Simulation summary

Calculations on ordered SrAu<sub>3</sub>Ge<sub>0.5</sub>Si<sub>0.5</sub> in #59 with DFT (r2SCAN) yield a 5d-projected electron count per Au site in the occupied bands of 9.7, a gold 5d band centre (filled states only, Fermi level at zero) of -4.98 eV, a 4s-projected electron count per Ge site in the occupied bands of 1.6, a germanium 4s band centre (filled states only, Fermi level at zero) of -9.36 eV, a 4p-projected electron count per Ge site in the occupied bands of 3.4 and a germanium 4p band centre (filled states only, Fermi level at zero) of -3.79 eV. Calculations on CaLuCuSe2S in Cmcm with r2SCAN + spin-orbit coupling yield an energy separation between the VBM and the split-off band of 0.11 eV, an energy separation of the spin-split valence bands of 0.00 meV, a linear-in-k valence-band spin-splitting parameter of 0.00 eV Å, a conduction-band spin splitting Δ<sub>c</sub> of 0.00 meV and a SOC-induced spin-splitting parameter α (conduction band) of 0.00 eV Å. Calculations on Ti2MnFe in Fm-3m with DFT (r2SCAN) yield a density of states at the Fermi level of 1.01 per eV per atom. With r2SCAN + spin-orbit coupling, we obtain for C<sub>4</sub>H<sub>6</sub>Ag<sub>2</sub>Mo<sub>4</sub>N<sub>6</sub>O<sub>13</sub> in #2 a r²SCAN energy gap with spin-orbit interaction of 1.69 eV. With DFT (r2SCAN), we obtain for Mg<sub>2</sub>IrAg in #225 a lightness (L*) of 85, an a* of 1, a b* (CIELAB color) of 10 and a CIELAB chroma C* of 10. With r2SCAN + spin-orbit coupling, we obtain for yttrium dititanate in #36 an energy separation of the spin-split valence bands of 1 meV and a conduction-band spin splitting Δ<sub>c</sub> of 0.00 meV. Calculations on Rh<sub>2</sub>SnP in #14 with DFT (r2SCAN) yield a plasma frequency of 1.33 eV, a Fermi-surface rms average of v<sub>F</sub> of 2.54 ×10⁵ m/s, an interconnect figure of merit ρλ of 87.4 ×10⁻¹⁶ Ω m², a plasma frequency along the direction where it is lowest of 0.83 eV, a largest principal plasma frequency of 1.93 eV and a product of resistivity and electron mean free path along the most favourable axis of 50.1 ×10⁻¹⁶ Ω m². With DFT (r2SCAN), we obtain for CaNiZn in #74 an average Bader charge of Ca of 1.27 e, an average Bader charge of Ni of -0.79 e and an average Bader charge of Zn of -0.47 e. Calculations on NaInCr<sub>2</sub>O<sub>8</sub>·2H<sub>2</sub>O in #12 with DFT (r2SCAN) yield an n-type DOS effective mass of 7.4 m_0, a N<sub>c</sub> at room temperature of 5.1e+20 cm⁻³, an energy offset of the second conduction band from the first of 0.08 eV, a m<sub>h</sub>* of 3.2 m_0, an effective hole mass for density of states calculations of 4.2 m_0 and a N<sub>v</sub> at room temperature of 2.2e+20 cm⁻³. With DFT (r2SCAN), we obtain for TiTaCrIr in #216 a 11 component of the elastic stiffness tensor in Voigt notation of 451 GPa, a 12 component of the elastic stiffness tensor in Voigt notation of 142 GPa and a 44 component of the elastic stiffness tensor in Voigt notation of 85.8 GPa. With DFT (r2SCAN), we obtain for Sc<sub>4</sub>ZrAu<sub>5</sub> in #47 a DOS at the Fermi level (SOC included) of 0.61 per eV per atom. Calculations on Sc7Au3N2 in Cmmm with DFT (r2SCAN) yield a closest Sc–N contact distance of 2.15 Å and a closest Sc–Au contact distance of 2.98 Å. Calculations on PdCuAg2 in P4/mmm with DFT (r2SCAN) yield a principal component of the electric field gradient at the palladium site of -1.49 ×10²¹ V/m², an electric field gradient asymmetry η at the palladium nucleus of 0.00, a magnitude of the Pd quadrupole coupling constant of 23.8 MHz, a highest Pd NQR frequency of 7.14 MHz, a principal component of the electric field gradient at the copper site of 1.81 ×10²¹ V/m² and an electric field gradient asymmetry η at the copper nucleus of 0.00. Calculations on TaOBr<sub>2</sub>Cl in #12 with r2SCAN+rVV10 yield an energy offset between the first and second valence bands of 0.02 eV. Calculations on Gd3AmZr4O14 in R-3m with DFT (r2SCAN) yield a valence-band hole effective mass within the ab plane of 44 m_0 and a hole effective mass along [001] of 11 m_0. With DFT (r2SCAN), we obtain for AmZnSbO in P4/nmm a mean Am Bader volume of 20.5 Å³, a mean Zn Bader volume of 15.7 Å³, a mean Sb Bader volume of 34.1 Å³ and a mean O Bader volume of 13.0 Å³.